TiCo6Be2Ga3 in Immm; r2SCAN meta-GGA; bulk modulus 174 GPa
wolframite-type manganese(II) molybdate in P2/c; r2SCAN+U; bulk modulus 129 GPa
ZrSn3O8 in Immm; r2SCAN meta-GGA; bulk modulus 208 GPa
lanthanum ruthenium gallium boride LaRu2Ga2B in P4/mmm; DFT (PBEsol); bulk modulus 152 GPa
Er2HfS5 in C2/m; r2SCAN+rVV10; bulk modulus 50 GPa
intermetallic NiZn2 in Cmcm; r2SCAN meta-GGA; bulk modulus 146 GPa
Te2Se in C2; r2SCAN meta-GGA; bulk modulus 16 GPa
W5B4C3 in P-6m2; r2SCAN meta-GGA; bulk modulus 364 GPa